Calculations on a film of silver(111) on corundum-structured alumina(11−20) with r²SCAN+rVV10 with HSE06 band edges yield an electron barrier of 3.02 eV. Experiment gives Ag on Al2O3 a Schottky barrier for electrons of 2.71 eV (film, 77 K, thermally grown AlOx, 2.5 nm, Fowler-Nordheim tunnelling onset).
Calculations on cubic zinc telluride (110) deposited on silicon carbide (110) [F-43m] with r²SCAN+rVV10 yield a work of separation of 1.29 J/m², a shortest distance across of 2.04 Å and an interface dipole of -0.367 eV.
With r²SCAN+rVV10 with HSE06 band edges, we obtain for P41212 SiO2(100) on I-43d Sc4C3(110), fit 2 a valence offset (film less substrate) of -5.22 eV and a conduction offset (film less substrate) of 1.37 eV.
Calculations on cubic boron arsenide (110) on a cubic ruthenium monosilicide (110) substrate with r²SCAN+rVV10 with HSE06 band edges yield a valence offset (film less substrate) of -0.397 eV and a conduction offset (film less substrate) of 0.661 eV.